Simulation summary

crystal & case & functional & remark & result \\
\hline
dried amorphous SiO2, with strained, exposed Si and 1.4 free OH per nm² & C atom (bonded to H, 2 C and Ru; one of 9 alike) of intact adsorbed (benzene)(1,3-cyclohexadiene)ruthenium, coverage 0.69 per nm² & PBEsol ΔSCF on r²SCAN+rVV10 geometries & its lab check passed, but had no case like this; one small patch, and a learned potential made the glass; the surface is metastable, as it has a lower form & C 1s binding energy (referenced to the vacuum level of the adsorbate-free surface, calibrated to one measured line) 292.15 eV \\
Si(100)-(2×1), with one NH2 and one H on each dimer, and every NH2 on the same side of the row & C atom (bonded to 3 H and Al; one of 3 alike) of intact adsorbed AlMe3, coverage 0.85 per nm² & r²SCAN ΔSCF on r²SCAN+rVV10 geometries & its lab check passed, but had no case like this & C 1s binding energy (referenced to the vacuum level of the adsorbate-free surface, calibrated to one measured line) 287.06 eV \\
hydroxylated β-Ga2O3(010) (5.8 terminal OH/nm², 5.8 bridging OH/nm²) & C atom (in C9H21O3Ti; bonded to H, O and 2 C; C-O 1.44 Å, C-C 1.51 to 1.52 Å; one of 2 alike) of the adsorbed product of the step O-H* + Ti(OiPr)4 → O-Ti(OiPr)3* + iPrOH, 0.73 nm⁻² coverage & HSE06 ΔSCF on r²SCAN+rVV10 geometries & its lab check passed, but had no case like this; the product may have lower forms & C 1s binding energy (referenced to the vacuum level of the adsorbate-free surface, calibrated to one measured line) 291.29 eV \\
hydroxylated (-111) face of monoclinic-phase HfO2 bearing 2.3 terminal and 2.3 bridging OH groups per square nanometer & C atom (bonded to 2 F, and to O and Hf of the surface) of intact adsorbed CF2, 0.76 nm⁻² coverage & r²SCAN ΔSCF on r²SCAN+rVV10 geometries & its lab check passed, but had no case like this; at best metastable, as a reacted form is lower; a bond of the surface opens & C 1s binding energy (referenced to the vacuum level of the adsorbate-free surface, calibrated to one measured line) 293.76 eV \\
bare, unpassivated (10-10) GaN & C atom (bonded to 3 H and In; C-In 2.17 Å) of intact adsorbed InMe3, 1.01 nm⁻² coverage & PBEsol ΔSCF on r²SCAN+rVV10 geometries & its lab check passed, but had no case like this; at best metastable, as a reacted form is lower & C 1s binding energy (referenced to the vacuum level of the adsorbate-free surface, calibrated to one measured line) 288.36 eV \\
amorphous Al2O3 surface at a coverage of 7.2 OH per nm² & C atom (bonded to 3 H and C; one of 2 alike) of intact adsorbed Hf(MeCp)2Me(OMe), 0.45 nm⁻² coverage & PBEsol ΔSCF on r²SCAN+rVV10 geometries & its lab check passed, but had no case like this; one small patch, and a learned potential made the glass; the surface is metastable, as it has a lower form; a bond of the surface opens & C 1s binding energy (referenced to the vacuum level of the adsorbate-free surface, calibrated to one measured line) 289.97 eV \\
hydroxylated wurtzite ZnO(0001) surface with 5.6 OH per nm² in bridge sites & C atom (in C4H9O; bonded to 3 H and C; one of 3 alike) of the adsorbed product of the step OH* + tBuOH → OtBu* + H2O, 0.92 nm⁻² coverage & HSE06 ΔSCF on r²SCAN+rVV10 geometries & the slab has an unscreened polarization field; the slab's own field lowers the top's lines by roughly 0.2 eV against the substrate's; the product may have lower forms & C 1s binding energy (referenced to the vacuum level of the adsorbate-free surface, calibrated to one measured line) 288.52 eV \\
pristine Ta(110) & C atom (bonded to H and 2 C, and to 2 Ta of the surface) of intact adsorbed hexafluoroacetylacetone (enol), 0.81 nm⁻² coverage & PBEsol ΔSCF on r²SCAN+rVV10 geometries & its lab check passed, but had no case like this & C 1s core-level binding energy relative to EF (calibrated against one experimental peak) 284.59 eV \\
β-Si3N4(0001) slab terminated by 6.0 NH2 and 6.0 NH per square nanometer of surface & C atom (in a molecule with no bond to the surface; bonded to 3 C and Ru; one of 2 alike) of intact adsorbed Ru(EtCp)2, 0.67 nm⁻² coverage & HSE06 ΔSCF on r²SCAN+rVV10 geometries & its lab check passed, but had no case like this & C 1s binding energy (referenced to the vacuum level of the adsorbate-free surface, calibrated to one measured line) 289.19 eV \\
bare cubic TaN(100), distorted & C atom (bonded to H, 2 C and Mg, and to Ta of the surface; C-C 1.42 to 1.43 Å, C-Mg 2.38 Å, C-surface Ta 2.81 Å) of intact adsorbed MgCp2, coverage 0.65 per nm² & r²SCAN ΔSCF on r²SCAN+rVV10 geometries & its lab check passed, but had no case like this; the thin slab distorts; the surface is metastable, as it has a lower form; partly dissociated, with a bond stretched by over 18%; the slab is probably too thin, so it may be 0.4 eV off & C 1s core-level binding energy relative to EF (calibrated against one experimental peak) 285.15 eV \\
amorphous Ta2O5 surface at a coverage of 4.7 OH per nm² & C atom (in C8H20N2OTa; bonded to N and 3 C) of the adsorbed product of the step O-Ta(NtBu)(NEt2)2* + H2O → O-Ta(NtBu)(NEt2)(OH)* + HNEt2 (earlier: Ta(NtBu)(NEt2)3 binds at O-H and loses NEt2 as HNEt2), 0.79 nm⁻² coverage & HSE06 ΔSCF on r²SCAN+rVV10 geometries & its lab check passed, but had no case like this; one small patch, and a learned potential made the glass; the surface is metastable, as it has a lower form; the product may have lower forms & C 1s binding energy (referenced to the vacuum level of the adsorbate-free surface, calibrated to one measured line) 290.46 eV \\
0.25 ML O(fcc)/Ir(111)-(2×2) & C atom (bonded to H and C, and to O of the surface) of intact adsorbed C2H2, 0.98 nm⁻² coverage & r²SCAN ΔSCF on r²SCAN+rVV10 geometries & a bond of the surface opens & C 1s core-level binding energy relative to EF (calibrated against one experimental peak) 285.08 eV \\
bare TiN(100) & C atom (in C4H10Ga; bonded to 3 H and C; one of 2 alike) of the adsorbed product of the step GaEt3 → GaEt2* + Et*, coverage 0.86 per nm² & PBEsol ΔSCF on r²SCAN+rVV10 geometries & its lab check passed, but had no case like this; the product may have lower forms; the hole is probably overscreened in this small cell; a charge-transfer final state, so the main line may lie higher & C 1s core-level binding energy relative to EF (calibrated against one experimental peak) 285.50 eV \\
adsorbate-free Ge(100) with buckled Ge-Ge dimers in a p(2×2) arrangement & C atom (bonded to H, 2 C and Pt) of intact adsorbed Pt(MeCp)Me3, 0.78 nm⁻² coverage & HSE06 ΔSCF on r²SCAN+rVV10 geometries & its lab check passed, but had no case like this; partly dissociated, with a bond stretched by over 18%; at best metastable, as a reacted form is lower; less sure, as electrons probably drifted into a level that the hole pulls down & C 1s binding energy (referenced to the vacuum level of the adsorbate-free surface, calibrated to one measured line) 289.20 eV \\
a-SiO2 between two Mo(110) contacts (1.8 extra O/nm²) & added C atom (bonded to 1 Si at 1.84 Å and 3 Mo at 2.09 to 2.20 Å; 1.4 Å outside the electrode's outer plane) at C on O's site (1.4 Å outside the electrode's outer plane) in a stack & r²SCAN ΔSCF & atoms' shifts narrowly missed their lab check; one small model of the interface; the stack has a lower, rebuilt form; the oxide's binding energies are probably too high & Fermi-level-referenced C 1s binding energy (calibrated with one measured line) 282.31 eV \\
hydroxylated hexagonal La2O3(0001) with a surface OH concentration of 10.0 × 10¹⁴ cm⁻² & C atom (in C4H10Al; bonded to 3 H and C; one of 2 alike) of the adsorbed product of the step O-H* + AlEt3 → O-AlEt2* + C2H6, 0.83 nm⁻² coverage & HSE06 ΔSCF on r²SCAN+rVV10 geometries & its lab check passed, but had no case like this; one of several forms of this termination; the surface is metastable, as it has a lower form; the product may have lower forms; a little less sure, as it converged slowly & C 1s binding energy (referenced to the vacuum level of the adsorbate-free surface, calibrated to one measured line) 288.82 eV \\
bare, unpassivated (111) Cu2O & C atom (bonded to O and 2 C) of intact adsorbed hexafluoroacetylacetone (enol), 0.81 nm⁻² coverage & PBEsol ΔSCF on r²SCAN+rVV10 geometries & its lab check passed, but had no case like this; another termination may be more stable; the surface is metastable, as it has a lower form; includes a rearrangement of the slab; at best metastable, as a reacted form is lower; less sure, as electrons probably drifted into a level that the hole pulls down & C 1s binding energy (referenced to the vacuum level of the adsorbate-free surface, calibrated to one measured line) 291.45 eV \\
bare, unpassivated (10-10) AlN & C atom (bonded to 2 F, and to N and Al of the surface) of intact adsorbed CF2, 1.08 nm⁻² coverage & r²SCAN ΔSCF on r²SCAN+rVV10 geometries & its lab check passed, but had no case like this; at best metastable, as a reacted form is lower & C 1s binding energy (referenced to the vacuum level of the adsorbate-free surface, calibrated to one measured line) 293.15 eV \\
pristine W(110) & C atom (in C2H6Al; bonded to 3 H and Al, and to W of the surface) of the adsorbed product of the step AlHMe2 → AlMe2* + H*, 0.88 nm⁻² coverage & PBEsol ΔSCF on r²SCAN+rVV10 geometries & its lab check passed, but had no case like this; the product may have lower forms & C 1s core-level binding energy relative to EF (calibrated against one experimental peak) 283.49 eV \\
Ru(0001), with a quarter layer of O in hcp hollows (2×2) & C atom (bonded to H, 2 C and Hf; one of 8 alike) of intact adsorbed Hf(MeCp)2Me(OMe), coverage 0.57 per nm² & r²SCAN ΔSCF on r²SCAN+rVV10 geometries & its lab check passed, but had no case like this; at best metastable, as a reacted form is lower & C 1s core-level binding energy relative to EF (calibrated against one experimental peak) 284.48 eV \\
amorphous InGaZnO4 surface at a coverage of 6.9 OH per nm² & C atom (in C6H16HfN2; bonded to 3 H and C; 2.7 Å above the adsorbate-free surface's top heavy atom) of the adsorbed product of the step O-H* + O-Hf(NEtMe)3* → (O)2Hf(NEtMe)2* + HNEtMe (earlier: Hf(NEtMe)4 binds at O-H and loses NEtMe as HNEtMe), 0.86 nm⁻² coverage & r²SCAN ΔSCF on r²SCAN+rVV10 geometries & its lab check passed, but had no case like this; one small patch, and a learned potential made the glass; the surface is metastable, as it has a lower form; the product may have lower forms & C 1s binding energy (referenced to the vacuum level of the adsorbate-free surface, calibrated to one measured line) 290.35 eV \\
pristine (010) facet of Pnma NiSi (smallest lattice constant b) & C atom (bonded to H, N and C, and to Si of the surface) of intact adsorbed pyrrole, 0.89 nm⁻² coverage & RPBE ΔSCF on r²SCAN+rVV10 geometries & its lab check passed, but had no case like this; the thin slab distorts; the surface is metastable, as it has a lower form & C 1s core-level binding energy relative to EF (calibrated against one experimental peak) 285.41 eV \\
bare Mo(110) & C atom (bonded to 3 H and N; one of 4 alike) of intact adsorbed Mo(NtBu)2(NMe2)2, coverage 0.65 per nm² & RPBE ΔSCF on r²SCAN+rVV10 geometries & its lab check passed, but had no case like this; at best metastable, as a reacted form is lower & C 1s core-level binding energy relative to EF (calibrated against one experimental peak) 285.40 eV \\
bare GaAs(110) & C atom (bonded to 3 H and N; one of 6 alike) of intact adsorbed ZrCp(NMe2)3, coverage 0.74 per nm² & r²SCAN ΔSCF on r²SCAN+rVV10 geometries & its lab check passed, but had no case like this & C 1s binding energy (referenced to the vacuum level of the adsorbate-free surface, calibrated to one measured line) 290.62 eV \\